DFT results

compound  symmetry  system  theory  remark  result
diamond-cubic Ge  Fd-3m  substitutional nitrogen dopant, Td-symmetric defect with net charge 0, using measured cell parameters  RPBE  the cell may be too small; may depend on the cell's size and k-points  interatomic distance d_N–Ge from the defect N, averaged over 4 adjacent Ge atoms 2.134 Å
zinc-blende SiGe  -  nitrogen-for-silicon substitution, ordered alloy phase, tetrahedral (Td) center, charge state +1  RPBE at r²SCAN's lattice  -  average N–Ge bond length (4 bonds of the defect N, 64-site supercell, single k-point) 2.147 Å